## Mn-Co-Ru compound Mn₆CoRu (Cmmm)
r²SCAN results
number of electrons in occupied 3d states per Mn atom: 5.6
DOS-weighted average of E − E_F over occupied Mn 3d states: -3.31 eV
number of electrons in occupied 3d states per Co atom: 7.9
DOS-weighted average of E − E_F over occupied Co 3d states: -2.24 eV
number of electrons in occupied 4d states per Ru atom: 7.6
DOS-weighted average of E − E_F over occupied Ru 4d states: -2.50 eV

## NaLi2PuBi2 (P-3m1)
r²SCAN+rVV10 results
average Bader charge of Na: 0.78 e
average Bader charge of Li: 0.86 e
average Bader charge of Pu: 1.38 e
average Bader charge of Bi: -1.94 e

## Ba₃MgSb₂O₉ (P3̄m1)
HSE06 results
calculated electronic band gap: 2.44 eV

## Ta5S8 (P63/mmc)
r²SCAN results
remark: metallic, and in good metals electrons carry most of the heat
Pugh's ductility index (B/G): 1.45
longitudinal acoustic velocity: 4.98 km s⁻¹
shear sound velocity: 2.99 km s⁻¹
mean sound velocity v_m: 3.31 km s⁻¹
characteristic Debye temperature Θ: 372 K
minimum lattice thermal conductivity: 0.87 W m-1 K-1

## cesium indium aluminum bromide (CsInAl₂Br₈) (R3̄)
HSE06 results
calculated electronic band gap: 4.40 eV

## NpBr2F (R3m)
r²SCAN+rVV10 results
m_h (∥ ab): 26 m_e
c-axis hole mass m_h,c: 28 m_e

## Ba3CdPtO6 (R-3c)
r²SCAN results
average Bader charge of Ba: 1.55 e
average Bader charge of Cd: 1.18 e
average Bader charge of Pt: 1.45 e
average Bader charge of O: -1.21 e

## KNa3TcO5 (C2/m)
r²SCAN results
m_h* (∥ b): 22 m_e
effective hole mass along a direction 12° from the a axis: 25 m_e

## Ba2La2Ge4O13 (C2/c)
r²SCAN results
calculated smallest valence-to-conduction band separation at the same k-point: 4.52 eV

## potassium americium fluoride (K₂AmF₇) (C2/c)
r²SCAN results
magnetization: 0.31 T

## NpBr3Cl (Pmma)
r²SCAN+rVV10 results
CBM effective mass: 15.00 m_e

## Pt-Ga compound Pt₂Ga (Pnma)
r²SCAN results
shortest Pt–Ga bond length: 2.55 angstrom

## SnSbSe₄ (P2/m)
r²SCAN+rVV10 results
ε″ (interband, 0.5 eV): 0.00
ε″ (interband, 0.75 eV): 0.03
ε″ (interband, 1 eV): 4.3
ε″ (interband, 1.25 eV): 7.1
ε″ (interband, 1.5 eV): 4.5
ε″ (interband, 2 eV): 4.4

## barium rhodium silicide (Ba₃Rh₄Si₁₆) (I4/mmm)
r²SCAN results
free-carrier plasma energy without interband screening: 3.48 eV
unscreened plasma energy (minimum over polarisation directions): 2.51 eV
lowest bulk plasmon energy: 14.90 eV
LSPR quality factor −ε′/ε″ (λ = 633 nm): 0.07
solar absorptance of an opaque sample: 41 %
T_lum (film thickness 10 nm): 28 %

## Ca2Ir5B4 (Fmmm)
r²SCAN results
free-carrier plasma energy without interband screening: 3.51 eV
unscreened plasma energy (minimum over polarisation directions): 3.09 eV
lowest bulk plasmon energy: 11.09 eV
solar absorptance of an opaque sample: 51 %
T_lum (film thickness 10 nm): 25 %
hyperbolic window width: 0.00 eV

## strontium palladium gallium silicide (Sr₂Pd₄GaSi₃) (P4̄m2)
r²SCAN results
resistivity–mean free path product along the worst axis: 25.4 ×10⁻¹⁶ Ω m²

## CuRuO4 (I41/a)
HSE06 results
calculated electronic band gap: 0.00 eV

## calcium gold fluoride (CaAu₂F₁₂) (P4̄m2)
r²SCAN+rVV10 results
number of electrons in occupied 5d states per Au atom: 7.9
occupied Au 5d band center relative to the valence band maximum: -5.25 eV
number of electrons in occupied 2p states per F atom: 5.5
occupied F 2p band center relative to the valence band maximum: -2.37 eV

## strontium silver antimonide (Sr₃Ag₂Sb₄) (C2/m)
r²SCAN+rVV10 results
volume per atom: 29.1 Å³/atom

## Hf2Pd3CuAl2 (P3m1)
r²SCAN results
reflectance dip wavelength: 670 nm
reflectivity at the bottom of the spectral dip: 34 %

## Ag-Zn-Al compound Ag₂ZnAl (Imm2)
r²SCAN results
σ_abs/V for a small spherical nanoparticle in water at λ = 400–700 nm: 12 μm²/μm³
σ_abs/V for a small spherical nanoparticle in water at λ = 700–1350 nm: 4.4 μm²/μm³

## Zr₃PdPt₂InAl₂ (Amm2)
r²SCAN results
reflectivity (450 nm): 51 %
reflectivity (550 nm): 57 %
reflectivity (633 nm): 59 %
reflectivity (650 nm): 58 %

## Ag₂HgI₃Br (Cm)
HSE06 results
calculated electronic band gap: 2.09 eV

## strontium iridium oxide (SrIrO₃) (R3̄c)
r²SCAN results
magnetization: 0.19 T
spin polarization P at the Fermi energy: -91 %

## Cs2Hg2F7 (P-1)
r²SCAN results
magnetization M: 0.09 μB per atom

## RbAg₂FeV₂O₈ (P3̄)
r²SCAN+U results
average QTAIM atomic volume of Rb: 23.0 Å^3
average QTAIM atomic volume of Ag: 18.8 Å^3
average QTAIM atomic volume of Fe: 7.5 Å^3
average QTAIM atomic volume of V: 7.3 Å^3
average QTAIM atomic volume of O: 13.7 Å^3

## Ca4SnBiH (Cmcm)
r²SCAN+rVV10 results
number of electrons in occupied 5s states per Sn atom: 1.7
occupied Sn 5s band center relative to the valence band maximum: -6.54 eV
number of electrons in occupied 5p states per Sn atom: 4.5
occupied Sn 5p band center relative to the valence band maximum: -0.93 eV
number of electrons in occupied 6s states per Bi atom: 1.8
occupied Bi 6s band center relative to the valence band maximum: -10.48 eV

## ZrRhAu (P63/mmc)
r²SCAN results
average QTAIM atomic volume of Zr: 12.8 Å^3
average QTAIM atomic volume of Rh: 19.3 Å^3
average QTAIM atomic volume of Au: 20.0 Å^3

## iron thorium selenide (FeTh₂Se₅) (C2/c)
r²SCAN results
E_hull: 28 meV per atom
atomization energy per atom: 5.25 eV per atom
mass density: 7.70 g/cm3
SOC-corrected formation energy: -1.600 eV per atom

## Ti₂Fe₂IrPtGa₂ (P4̄m2)
r²SCAN results
formation energy: -0.61 eV per atom

## lanthanum rhodium copper silicide (La₂Rh₃CuSi₄) (P4̄m2)
r²SCAN results
V_zz(La): 6.71 ×10²¹ V/m²
EFG asymmetry (La): 0.44
magnitude of the La quadrupole coupling constant: 33.4 MHz
highest-frequency La NQR line: 7.02 MHz
V_zz(Cu): 1.84 ×10²¹ V/m²
EFG asymmetry (Cu): 0.00

## orthorhombic CuTa2O6 (Pmmm)
r²SCAN shifted to the HSE06 gap results
refractive index extrapolated to infinite wavelength: 2.14
ε_∞: 4.58
index of refraction at 589 nm: 2.20
birefringence Δn at long wavelengths: 0.104
refractive-index anisotropy at 589 nm: 0.116
Abbe number: 27